Computed values

Within LDA, InBP2 (R3m, no. 160) is found to have a density of states within about 0.2 eV of the Fermi level of 0.073 states/eV per atom.
Within PBEsol, the (100) surface of Hf2Ag (I4/mmm) (4.8 Å film) is found to have a density of states within about 0.2 eV of the Fermi level of 1.292 states/eV per atom.
the (010) Ru3Al surface (Immm, no. 71) (t_film = 6.5 Å) was studied in PBEsol, where its density of states within about 0.2 eV of the Fermi level equals 1.021 states/eV per atom.
The (001) surface of rutile VO2 (P42/mnm) (7.1 Å film) was studied in PBE, where its density of states within about 0.2 eV of the Fermi level equals 0.436 states/eV per atom, its spin polarisation near the Fermi level equals 98.51 % and its largest spin moment on one atom equals 0.752 μB.
the (100) Pt2InAs surface (Pmn21, no. 31) (t_film = 3.7 Å) was studied in PBE, where its density of states within about 0.2 eV of the Fermi level equals 0.625 states/eV per atom.
Within vdW-DF-C09, a (111) film of LiAu3 (about 9 Å thick, with Pd for the outermost Au) is found to have a density of states within about 0.2 eV of the Fermi level of 0.345 states/eV per atom.
Within PBE, the (11-20) CoPtSi4 surface (R-3m, no. 166) (t_film = 7.8 Å) is found to have a density of states within about 0.2 eV of the Fermi level of 0.423 states/eV per atom.
Within PBEsol, the (010) AgCu4Al5 surface (Cm, no. 8) (t_film = 6.1 Å) is found to have a density of states within about 0.2 eV of the Fermi level of 0.319 states/eV per atom.
Within revPBE, the (010) surface of Mn3S2Se (Immm) (7.3 Å film) is found to have a density of states within about 0.2 eV of the Fermi level of 0.729 states/eV per atom, a spin polarisation near the Fermi level of -14.57 % and a largest spin moment on one atom of 3.925 μB.
Measurements on Co2MnGa (Fm-3m) find an ordered moment of 3 μB (L21, for Mn). Within PBEsol, Heusler Co2MnGa is found to have a density of states within about 0.2 eV of the Fermi level of 0.575 states/eV per atom, a mean Fermi velocity of 1.914 10⁵ m/s, a spin polarisation near the Fermi level of 68.62 % and a largest spin moment on one atom of 2.602 μB.
the (11-20) TiAl surface (P-6m2, no. 187) (t_film = 8.5 Å) was studied in LDA, where its density of states within about 0.2 eV of the Fermi level equals 0.920 states/eV per atom.
the (110) B2 MgAu surface (t_film = 20.8 Å) was studied in LDA, where its density of states within about 0.2 eV of the Fermi level equals 0.301 states/eV per atom.
Within PBE, an ultrathin sheet of 2H-TaS2 (2 ML) is found to have a density of states within about 0.2 eV of the Fermi level of 0.735 states/eV per atom.
Within PBEsol, the (11-20) surface of NiCu (P-6m2) (4.9 Å film) is found to have a density of states within about 0.2 eV of the Fermi level of 1.314 states/eV per atom, a spin polarisation near the Fermi level of -61.46 % and a largest spin moment on one atom of 0.511 μB.
Within PBE, a (001)-oriented slab of FeMoSi2 (~9 Å thick, indexed on the ordered crystal's axes, outermost Mo replaced by Cr) is found to have a density of states within about 0.2 eV of the Fermi level of 0.724 states/eV per atom, a spin polarisation near the Fermi level of -18.76 % and a largest spin moment on one atom of 2.876 μB.
A (110)-oriented slab of LiAl (roughly 11 Å in thickness, outermost Li sites occupied by Cd) was studied in PBEsol (remark: doubtful), where its density of states within about 0.2 eV of the Fermi level equals 0.334 states/eV per atom.
Within PBEsol, the (010) orthorhombic PtSi surface (Pnma, no. 62) (t_film = 5.4 Å) is found to have a density of states within about 0.2 eV of the Fermi level of 0.391 states/eV per atom.
NiTeSe (P3m1, no. 156) was studied in r²SCAN, where its density of states within about 0.2 eV of the Fermi level equals 0.441 states/eV per atom and its mean Fermi velocity equals 5.604 10⁵ m/s.
the (11-20) PdTeSe surface (P3m1, no. 156) (t_film = 9.8 Å) was studied in PBEsol, where its density of states within about 0.2 eV of the Fermi level equals 0.324 states/eV per atom.
the (010) GeSi4C surface (Imm2, no. 44) (t_film = 7.3 Å) was studied in PBE, where its density of states within about 0.2 eV of the Fermi level equals 0.200 states/eV per atom.
Within PBE, Si2GeSn (R3m) (remark: doubtful) is found to have a density of states within about 0.2 eV of the Fermi level of 0.055 states/eV per atom.
Within WC, a (10-10)-oriented slab of AuZnGa (~12 Å thick, indexed on the ordered crystal's axes, outermost Au replaced by Hg) is found to have a density of states within about 0.2 eV of the Fermi level of 0.353 states/eV per atom.
the (010) ordered Mo0.75W0.25Si2 surface (Immm, no. 71) (t_film = 7.9 Å) was studied in PBEsol, where its density of states within about 0.2 eV of the Fermi level equals 0.501 states/eV per atom.
The (100) surface of HfCoNiSi2 (P4/nmm) (5.5 Å film) was studied in PBEsol, where its density of states within about 0.2 eV of the Fermi level equals 0.951 states/eV per atom.
The (100) surface of TaNi3 (Pmmn) (8.5 Å film) was studied in PBE, where its density of states within about 0.2 eV of the Fermi level equals 0.713 states/eV per atom.
Within PBE, the (100) tetragonal BaFe2As2 surface (I4/mmm, no. 139) (t_film = 5.9 Å) (remark: doubtful) is found to have a density of states within about 0.2 eV of the Fermi level of 1.341 states/eV per atom.
Within PBE, the (10-10) δ′-NbN surface (P63/mmc, no. 194) (t_film = 7.7 Å) is found to have a density of states within about 0.2 eV of the Fermi level of 0.462 states/eV per atom.
Within LDA, an ultrathin sheet of Ni3TeP3Cl3 (R3, no. 146) (1-layer slab) is found to have a density of states within about 0.2 eV of the Fermi level of 0.560 states/eV per atom.
the (100) pyrite PdSe2 surface (t_film = 9.3 Å) was studied in PBE, where its density of states within about 0.2 eV of the Fermi level equals 0.408 states/eV per atom.
An ultrathin sheet of ordered GaSb0.5As0.5 (P4mm, no. 99) (2 ML) was studied in PBE+D3(BJ) (remark: doubtful), where its density of states within about 0.2 eV of the Fermi level equals 0.177 states/eV per atom.
Within LDA, a (100)-oriented slab of Cu3Si (roughly 7 Å in thickness, outermost Cu sites occupied by Ag) is found to have a density of states within about 0.2 eV of the Fermi level of 0.337 states/eV per atom.
A (100)-oriented slab of Cs2NF (~7 Å thick, indexed on the ordered crystal's axes, outermost Cs replaced by K) was studied in PW91, where its density of states within about 0.2 eV of the Fermi level equals 0.911 states/eV per atom.